First-principles data

HSE06 on r2SCAN geometries predicts that an In atom (bonded to 5 O at 2.03 to 2.27 Å) in amorphous InGaZnO4 (cooled at 3 K/ps) (defect-free, quenched sample 5) (remark: such values missed their lab check, which had only other elements; a learned potential made the glass) has an indium-115 quadrupolar coupling C_Q of 164 MHz.